First-principles data

formula, symmetry, system, theory, remark, result
Si(111):H (one H per top-layer Si), -, "reaction Si-H* + GaMe3 → Si-GaMe2* + CH4 (ligand exchange on a hydrogen-ended surface), lateral cell size 1.15 nm²", transition-state theory on HSE06-D3(BJ)//r2SCAN+rVV10 with a ωB97M-V cluster correction, not checked against measurements, decadic logarithm of the unimolecular rate constant (s⁻¹) for reaction of the adsorbed complex at 300 °C -1.2; decadic logarithm of the unimolecular rate constant (s⁻¹) for reaction of the adsorbed complex at 400 °C 0.7
monoclinic ZrO2, P21/c, "Nb on Zr's site next to Si on Zr's site, charge -1, C1 symmetry, local vibrational mode: the highest of 2, mainly a stretch of O-Si", r²SCAN, "its lab check passed, but had no case like this", harmonic frequency 943 1/cm; harmonic frequency with the defect's ²⁸Si replaced by ³⁰Si 938 1/cm; harmonic wavenumber after ¹⁶O → ¹⁸O isotopic substitution of one oxygen atom 1.64 Å from the defect's silicon 905 1/cm
a-Ga-Zn-O (cation ratio Ga:Zn = 1:2), -, "Zn atom (neighbours O at 1.94, 1.96 and 1.97 Å; nearest metal Zn at 2.67 Å; 1.73 Å from the defect) at an O vacancy (charge +1; the missing O was bonded to 4 Zn; nearest metals Zn at 1.7 Å, Zn at 1.7 Å, Zn at 2.2 Å, Zn at 3.2 Å and Zn at 3.3 Å)", r²SCAN, a learned potential made the glass; the structure isn't a minimum in HSE06; this form is never the stable one in HSE06, s contribution to the local spin moment in the PAW sphere 0.054 electrons; l = 1 projected spin population in the atom's PAW augmentation sphere 0.060 electrons; d contribution to the atomic spin moment inside the PAW sphere 0.011 electrons
a-SiO2 (4.1 F/nm²), -, "etch step (*O)2SiF2 + HF(g) + H2O(g) → (*O)SiF3 + *OH + H2O(g) (HF breaking the Si-O back bond, with H2O as the proton's relay), site: Si, initial bonds: F 1.56 Å, F 1.58 Å, O 1.60 Å, O 1.61 Å, bond broken: 1.61 Å, cell area: 1.45 nm²", r2SCAN+rVV10, "one patch of a glass that a learned potential made; one site of one small amorphous model; the surface is metastable, as it has a lower form", "outward surface dipole change per cell from before to after the step, with any gas-phase product removed 0.09 e Å"
amorphous InGaZnO4 quenched at 3 K/ps, -, "O atom (bonded to 1 In and 3 Ga; 3.97 Å from the defect) at interstitial H (charge +1; as a hydroxyl; nearest metals Ga at 2.4 Å, In at 2.6 Å, Zn at 2.7 Å, Zn at 2.7 Å and Ga at 2.9 Å)", r²SCAN, "not checked against measurements; a learned potential made the glass; without the cell's charged background, about 0.2 eV higher per unit of positive charge; with the core hole its sign may differ", "ΔEB(O 1s, initial state) with respect to the pristine-film O average -0.12 eV; defect-induced initial-state shift in the O 1s binding energy of the same atom 0.12 eV"
reaction MoO2I2(g) + CH3OH(g) → Mo(s) + HCHO(g) + O2(g) + 2 HI(g), -, -, CCSD(T) with measured sublimation enthalpies, -, ΔHr at 298 K 5.53 eV
hexagonal GaN, -, "defect pair of arsenic at the nitrogen position and boron at the gallium position (As_N–B_Ga), minimum-energy configuration at every charge state", r²SCAN, not checked against measurements, "Ω_rel at q = 0 4.6 Å³; slope of the defect formation energy versus biaxial strain in the (001) plane (tensile positive) for charge state 0 -93 meV/%; strain sensitivity of the defect formation energy under [100] uniaxial tensile stress, signed minimum over orientations (q = 0) -50 meV/%; highest slope of formation energy vs. tensile strain among defect orientations, uniaxial stress along [100], charge 0 6 meV/%"
single Ru adatom on Zn-substituted Cu(100) (Zn in 1/4 of the top layer), -, -, RPBE, not checked against measurements; the added element's arrangement is assumed, "hopping barrier along the easiest diffusion direction 0.867 eV; Ea (exchange mechanism, adatom with surface atom) 0.564 eV"
amorphous Hf2Si2O5N2, -, "reaction Hf-O + H2O → Hf-OH + H-O of one molecule with one Hf-O bond, at one 2.11 Å bond picked as typical, with the attacked Hf bonded to 4 O and 2 N, and the leaving O to 1 Si and 2 Hf at angles of 97° and 100° to the bond", transition-state theory on r2SCAN+rVV10, "not checked against measurements; a learned potential made the glass; other bonds change too; includes the molecule's move from another atom, where it may react more easily; rough, as the saddle's unstable mode wasn't resolved; the attacked bond doesn't fully break; a higher saddle may lie on the way; no tunnelling or back reaction", "log10 of the frequency factor in s⁻¹ at 25 °C, zero-point term included 13.0; log10 of the frequency factor in s⁻¹ at 400 °C, zero-point term included 12.8; log10 of the frequency factor in s⁻¹ at 900 °C, zero-point term included 12.7"
ferroelectric orthorhombic HfO2, -, "nitrogen at the oxygen position (N_O), charge 0, spin 1/2, on the O site with 3 Hf at a mean 2.10 Å, about C1 symmetry, nucleus: Hf with 6 O at 2.04 to 2.23 Å and 1 N at 2.18 Å, 2.18 Å from the atom with the most spin", HSE, the electron may be partly the host's own; the isotropic part lacks core polarization, ¹⁷⁷Hf isotropic hyperfine parameter a_iso -17.5 MHz; ¹⁷⁷Hf dipolar HFC A_dip (A∥ = A_iso + 2A_dip) -0.68 MHz
Ru(0001) at a terrace loading of 1.0 Cl/nm², -, "etch step *Ru + *Cl → RuCl(g) (the Ru is an adatom, and takes Cl from the terrace), A = 1.01 nm² per surface cell", r2SCAN+rVV10, a structure isn't fully relaxed, Ru-Cl separation at the saddle point (bond formed in the reaction) 2.80 Å; length of the shortest of 3 scissile Ru-Cl bonds in the transition-state geometry 2.42 Å; length of the longest of 3 scissile Ru-Cl bonds in the transition-state geometry 3.62 Å; lower bound for the TS imaginary mode (magnitude) 85 1/cm
methyl-terminated OSG (SiCOH) with Me/Si = 1.0 (Si22C22O33H66 cell), -, "reaction Si-CH3 + H2O → Si-OH + CH4 of one molecule with one Si-CH3 bond, single site chosen for a low-energy product: bond length 1.83 Å, Si under attack with 3 O and 1 C neighbors, departing C with 3 H and 1 Si neighbors and angles to the bond of 108°, 111° and 113°", r2SCAN on r2SCAN+rVV10 geometries, not checked against measurements; the glass is a bond-switching model, pre-reactive complex energy relative to the separated reactants (free molecule and empty glass) 0.05 eV
adsorbate-free W(110), -, "surface W atom (bonded to 10 W, and to O of the adsorbate; 0.1 Å above the adsorbate-free surface's top heavy atom) beside intact adsorbed SiMe3(OMe), adsorbed at a surface density of 0.88 × 10¹⁴ per cm²", PBEsol ΔSCF on r2SCAN+rVV10 geometries, "its lab check passed, but had no case like this", "W 4f7/2 core-level binding energy (CLBE, Fermi-level reference, aligned to one measured peak) 31.40 eV; W 4f7/2 core-level shift with respect to the substrate line 0.01 eV"
near-interface N_O in an a-Al2O3/a-InGaZnO4 stack, -, "6.5 Å deep in a-InGaZnO4, measured from interface 1", HISS, one site in one model; a metastable level in HSE06; the same calculation in HSE06 missed its lab check, 0/-1 trap level above the valence band edge of amorphous InGaZnO4 2.13 eV
otherwise H-covered 4H-SiC(0001) with bilayer steps, -, "reaction C2H5* → H* + C2H4(g) (β-hydride elimination; the group's β H atom goes to the C atom that bore the alkyl) at two neighbouring atoms of a step's edge (C-C2H5 and C-H), 2.62 nm² cell", r2SCAN+rVV10, -, "d(H-C) of the new bond, product 1.10 Å"
reaction of H3O⁺(aq) with the SiGe model cluster Si(GeH3)(OH)2-GeH3 that hydrolyzes the Si–Ge bond, -, "with 3 extra water molecules treated explicitly, 1 mol L⁻¹ etchant, direct pathway involving no adduct", ωB97M-V/C-PCM//B3LYP-D4, "this method missed its lab check; probably too high, as the hydronium must stay beside the bond; ωB97M-V's barriers for Ge and SiGe are far above those from measured etch rates", ΔG‡ at 25 °C (maximum rise in G from the reactants or any prior minimum) 150.5 kJ/mol; base-10 logarithm of the per-bond Eyring rate in s⁻¹ at 25 °C and an etchant concentration of 1 mol L⁻¹ -13.6